Within r²SCAN, LaMgPdSn$_2$ in #119 is found to have a bare intraband plasma frequency ħω_p of 3.57 eV, a lowest bare plasma energy over all polarisations of 3.03 eV, a lowest plasmon energy of 13.19 eV, a solar absorptance α$_s$ (opaque) of 47 %, a visible light transmission (VLT) through a 10 nm film of 27 % and a spectral extent of optical hyperbolicity of 0.00 eV.

CuAgZn$_5$ in #123 was studied in r²SCAN, where its bare intraband plasma frequency ħω_p equals 8.99 eV, its lowest bare plasma energy over all polarisations equals 8.58 eV, its lowest plasmon energy equals 11.27 eV, its Q$_{LSP}$ (−ε′/ε″) at 633 nm equals 1.9, its solar absorptance α$_s$ (opaque) equals 18 % and its visible light transmission (VLT) through a 10 nm film equals 32 %.

Y$_3$Au$_5$ in #189 was studied in r²SCAN, where its bare intraband plasma frequency ħω_p equals 3.68 eV, its lowest bare plasma energy over all polarisations equals 3.33 eV, its lowest plasmon energy equals 10.73 eV, its Q$_{LSP}$ (−ε′/ε″) at 633 nm equals 0.31, its solar absorptance α$_s$ (opaque) equals 38 % and its visible light transmission (VLT) through a 10 nm film equals 37 %.

Within r²SCAN, Nb$_5$As$_4$ in #87 is found to have a bare intraband plasma frequency ħω_p of 2.43 eV, a lowest bare plasma energy over all polarisations of 2.06 eV, a lowest plasmon energy of 20.49 eV, a solar absorptance α$_s$ (opaque) of 46 %, a visible light transmission (VLT) through a 10 nm film of 27 % and a spectral extent of optical hyperbolicity of 0.00 eV.

LaPtGa4 in Cmcm was studied in r²SCAN, where its bare intraband plasma frequency ħω_p equals 4.66 eV, its lowest bare plasma energy over all polarisations equals 3.68 eV, its lowest plasmon energy equals 13.79 eV, its Q$_{LSP}$ (−ε′/ε″) at 633 nm equals 0.27, its solar absorptance α$_s$ (opaque) equals 35 % and its visible light transmission (VLT) through a 10 nm film equals 19 %.

Hf$_2$IrAu in #123 was studied in r²SCAN, where its bare intraband plasma frequency ħω_p equals 5.53 eV, its lowest bare plasma energy over all polarisations equals 2.81 eV, its lowest plasmon energy equals 12.13 eV, its Q$_{LSP}$ (−ε′/ε″) at 633 nm equals 0.91, its solar absorptance α$_s$ (opaque) equals 35 % and its visible light transmission (VLT) through a 10 nm film equals 47 %.

Within r²SCAN, Hf$_3$Ni$_4$Si$_2$ in #189 is found to have a bare intraband plasma frequency ħω_p of 3.38 eV, a lowest bare plasma energy over all polarisations of 2.33 eV, a lowest plasmon energy of 16.88 eV, a solar absorptance α$_s$ (opaque) of 45 %, a visible light transmission (VLT) through a 10 nm film of 17 % and a spectral extent of optical hyperbolicity of 0.00 eV.

AgGe$_2$SiP$_4$ in #42 was studied in r²SCAN, where its bare intraband plasma frequency ħω_p equals 3.49 eV, its lowest bare plasma energy over all polarisations equals 1.45 eV, its lowest plasmon energy equals 17.34 eV, its solar absorptance α$_s$ (opaque) equals 60 %, its visible light transmission (VLT) through a 10 nm film equals 41 % and its spectral extent of optical hyperbolicity equals 0.71 eV.

BaPt2Sn2 in P21/m was studied in r²SCAN, where its bare intraband plasma frequency ħω_p equals 3.87 eV, its lowest bare plasma energy over all polarisations equals 2.83 eV, its lowest plasmon energy equals 11.76 eV, its Q$_{LSP}$ (−ε′/ε″) at 633 nm equals 0.59, its solar absorptance α$_s$ (opaque) equals 39 % and its visible light transmission (VLT) through a 10 nm film equals 35 %.

Within r²SCAN, NdCo2B2 in I4/mmm is found to have a bare intraband plasma frequency ħω_p of 4.10 eV, a lowest bare plasma energy over all polarisations of 3.78 eV, a lowest plasmon energy of 14.15 eV, a solar absorptance α$_s$ (opaque) of 47 %, a visible light transmission (VLT) through a 10 nm film of 29 % and a spectral extent of optical hyperbolicity of 0.00 eV.

Within r²SCAN, La$_3$ScGe$_2$ in #71 is found to have a bare intraband plasma frequency ħω_p of 2.26 eV, a lowest bare plasma energy over all polarisations of 1.70 eV, a lowest plasmon energy of 13.09 eV, a solar absorptance α$_s$ (opaque) of 50 %, a visible light transmission (VLT) through a 10 nm film of 30 % and a spectral extent of optical hyperbolicity of 0.00 eV.

Within r²SCAN, YPtAu2 in Cmcm is found to have a bare intraband plasma frequency ħω_p of 4.26 eV, a lowest bare plasma energy over all polarisations of 2.83 eV, a solar absorptance α$_s$ (opaque) of 41 %, a visible light transmission (VLT) through a 10 nm film of 25 %, a spectral extent of optical hyperbolicity of 0.00 eV and an average interband ε₂ between 800 and 2500 nm of 34.

Within r²SCAN, TaNb$_3$V$_8$ in #156 is found to have a bare intraband plasma frequency ħω_p of 2.60 eV, a lowest bare plasma energy over all polarisations of 2.37 eV, a lowest plasmon energy of 10.09 eV, a solar absorptance α$_s$ (opaque) of 37 %, a visible light transmission (VLT) through a 10 nm film of 11 % and a spectral extent of optical hyperbolicity of 0.00 eV.

CrRh$_2$Ir$_5$ in #139 was studied in r²SCAN, where its bare intraband plasma frequency ħω_p equals 7.17 eV, its lowest bare plasma energy over all polarisations equals 6.21 eV, its Q$_{LSP}$ (−ε′/ε″) at 633 nm equals 0.51, its solar absorptance α$_s$ (opaque) equals 23 %, its visible light transmission (VLT) through a 10 nm film equals 9 % and its spectral extent of optical hyperbolicity equals 0.00 eV.

Mo2Pd6Ag in P-6m2 was studied in r²SCAN, where its bare intraband plasma frequency ħω_p equals 5.68 eV, its lowest bare plasma energy over all polarisations equals 3.35 eV, its lowest plasmon energy equals 9.52 eV, its Q$_{LSP}$ (−ε′/ε″) at 633 nm equals 0.25, its solar absorptance α$_s$ (opaque) equals 32 % and its visible light transmission (VLT) through a 10 nm film equals 18 %.

Within r²SCAN, Sc$_3$AuSi$_3$ in #12 is found to have a bare intraband plasma frequency ħω_p of 2.17 eV, a lowest bare plasma energy over all polarisations of 1.89 eV, a lowest plasmon energy of 15.56 eV, a solar absorptance α$_s$ (opaque) of 48 %, a visible light transmission (VLT) through a 10 nm film of 26 % and a spectral extent of optical hyperbolicity of 0.00 eV.